Calculated properties

L12 TiNi3; MEAM (force field); lowest zone-center optical phonon frequency (negative if imaginary): 174.4 cm⁻¹
K2CdSiS4 [I-42m]; r2SCAN; lowest zone-center optical phonon frequency (negative if imaginary): 47.11 cm⁻¹